Calculated properties

orthorhombic InPd2Ba (space group Pmmn) by DFT (r2SCAN) → nearest neighbours (Pd–In) 2.72 Å, nearest neighbours (Ba–Pd) 3.23 Å
monoclinic KNaPt(CN)4·3H2O (space group Cc) by r2SCAN+rVV10 → elastic constant (C46) 1.8 GPa
C8H20N2O2Sn (space group Aea2) by r2SCAN+rVV10 → field gradient Vzz (N) -8.64 ×10²¹ V/m², field gradient's asymmetry (N) 0.03, quadrupole coupling size (N) 4.27 MHz, highest NQR line (N) 3.23 MHz, field gradient Vzz (Sn) -27.9 ×10²¹ V/m², field gradient's asymmetry (Sn) 0.51
monoclinic AlNi2Sc2 (space group C2/c) by DFT (r2SCAN) → field gradient Vzz (Sc) 2.18 ×10²¹ V/m², field gradient's asymmetry (Sc) 0.54, quadrupole coupling size (Sc) 11.6 MHz, highest NQR line (Sc) 2.41 MHz, field gradient Vzz (Ni) 4.28 ×10²¹ V/m², field gradient's asymmetry (Ni) 0.22
tetragonal In3ZnPt4Sr2 (space group P-4m2) by DFT (r2SCAN) → mean Bader basin volume (Sr) 19.4 Å³, mean Bader basin volume (Pt) 28.2 Å³, mean Bader basin volume (Zn) 16.2 Å³, mean Bader basin volume (In) 19.6 Å³
triclinic ZnV4P6O24 (space group P-1) by r2SCAN+U shifted to the HSE06 gap → refractive index at 589 nm (at 23° from c) 1.96, refractive index at 589 nm (at 22° from b) 2.00, refractive index at 589 nm (at 15° from a) 2.17
triclinic C15H13BrN2 (space group P-1) by r2SCAN+rVV10 shifted to the HSE06 gap → refractive index at 589 nm (at 35° from a) 1.61, refractive index at 589 nm (at 49° from b) 1.90, refractive index at 589 nm (at 28° from c) 2.25
tetragonal ordered CdTe0.5Se0.5 (space group I-42d) by r2SCAN+rVV10 → electrons per atom (filled shells, Cd 4d) 10, band centre from the valence band top (filled shells, Cd 4d) -8.13 eV, electrons per atom (filled shells, Te 5s) 1.9, band centre from the valence band top (filled shells, Te 5s) -10.63 eV, electrons per atom (filled shells, Te 5p) 5.1, band centre from the valence band top (filled shells, Te 5p) -1.80 eV
orthorhombic Sn2MgSc2 (space group Cmc2_1) by DFT (r2SCAN) → nearest neighbours (Mg–Sn) 2.73 Å, nearest neighbours (Sc–Sn) 2.98 Å
hexagonal Ti5BBi3 (space group P6_3/mcm) by DFT (r2SCAN) → energy of formation -0.34 eV/atom
monoclinic Am2O6S (space group C2/c) by DFT (r2SCAN) → nearest neighbours (S–O) 1.47 Å, nearest neighbours (Am–O) 2.33 Å
CuAsTeO6 (space group P-31c) by DFT (r2SCAN) (remark: elastically unstable) → elastic constant (C11) 230 GPa, elastic constant (C12) 139 GPa, elastic constant (C13) 43.7 GPa, elastic constant (C33) 119 GPa, elastic constant (C44) 1.3 GPa, elastic constant (C15) -12.2 GPa
orthorhombic LaTlCl4 (space group Pnma) by r2SCAN+rVV10 → calculated band gap 3.40 eV
monoclinic Mo2SbS2 (space group P2_1/m) by DFT (r2SCAN) → elastic constant (C44) 64.3 GPa, elastic constant (C55) 43.6 GPa, elastic constant (C66) 58.1 GPa, elastic constant (C15) 7.6 GPa, elastic constant (C25) -2.2 GPa, elastic constant (C35) 19.7 GPa
rhombohedral Na2ZnC2O6 (space group R-3) by r2SCAN shifted to the HSE06 gap → refractive index at 589 nm (across c) 1.70, refractive index at 589 nm (along c) 1.51
orthorhombic CuRhHf (space group Cmcm) by DFT (r2SCAN) → mean Bader charge (Hf) 1.67 e, mean Bader charge (Rh) -1.46 e, mean Bader charge (Cu) -0.21 e
tetragonal InCo2FeC (space group P4/mmm) by DFT (r2SCAN) → electrons per atom (filled shells, In 5p) 2.5, band centre from the Fermi level (filled shells, In 5p) -3.84 eV, electrons per atom (filled shells, C 2p) 3.5, band centre from the Fermi level (filled shells, C 2p) -5.37 eV
orthorhombic FeCu3BiY2Sr3O12 (space group Amm2) by r2SCAN+U shifted to the HSE06 gap → calculated onset above band gap 0.51 eV, onset of direct absorption at 10 per μm 3.27 eV, direct absorption at 589 nm 0.00 per μm, efficiency of an ideal solar cell 0.5 μm thick by direct absorption 3.3 %
tetragonal Bi5AgSr8 (space group I-4) by r2SCAN shifted to the HSE06 gap+SOC → calculated onset above band gap 0.13 eV, onset of direct absorption at 10 per μm 1.15 eV, direct absorption at 589 nm 32 per μm, efficiency of an ideal solar cell 0.5 μm thick by direct absorption 25.3 %
trigonal InSiS3 (space group P-31m) by r2SCAN+rVV10 shifted to the HSE06 gap → refractive index at 589 nm (across c) 2.79, refractive index at 589 nm (along c) 2.55
orthorhombic SnRu4Ta3 (space group Pmmm) by DFT (r2SCAN) → interband ε2 (3 eV) 26, interband ε2 (5 eV) 14
Mo5B3 (space group I4/mcm) by DFT (r2SCAN) → nearest neighbours (B–B) 1.95 Å, nearest neighbours (Mo–B) 2.32 Å
orthorhombic Ga3ZnHf2 (space group Cmmm) by DFT (r2SCAN) → interband ε2 (3 eV) 20, interband ε2 (5 eV) 9.8
tetragonal Ga2Nb2Sc (space group P4/mbm) by DFT (r2SCAN) → bulk modulus 140 GPa
monoclinic vanadium tetraphosphide (space group C2/m) by DFT (r2SCAN) (remark: With all its spins parallel, the crystal lies 14 meV per spin above this order in r2SCAN, which is far less than in the model. So its spins don't follow the model, and none of these values can be relied on) → mean spins with what they induce (V) 0.98 μB
LiBeAs (space group P4/nmm) by DFT (r2SCAN) → mean Bader charge (Li) 0.89 e, mean Bader charge (Be) 1.57 e, mean Bader charge (As) -2.45 e
Ta8Nb2Al (space group P-1) by DFT (r2SCAN) → permittivity at 633 nm (ε1) -6.9, permittivity at 633 nm (ε2) 18
rhombohedral Ni7Ca3C2 (space group R-3m) by DFT (r2SCAN) → colour CIELAB (L*) 75, colour CIELAB (a*) 1, colour CIELAB (b*) 6, colour CIELAB (C*) 6
hexagonal Mo12P7 (space group P-6) by DFT (r2SCAN) → volume 14.2 Å³/atom
monoclinic RuRb2O2F4 (space group C2/m) by DFT (r2SCAN) → electron density of states mass 13 m_e, effective density of conduction states at 300 K 1.2e+21 per cm³, distance to the next conduction band 0.04 eV, hole mass 18 m_e, hole density of states mass 26 m_e, effective density of valence states at 300 K 3.3e+21 per cm³
orthorhombic Sn2RhMg3 (space group Immm) by DFT (r2SCAN) → states at Fermi level with spin-orbit coupling 0.38 per eV per atom
tetragonal Zn2IrSc (space group I4/mmm) by DFT (r2SCAN) → mean interband ε2 from 800 to 2500 nm 3.3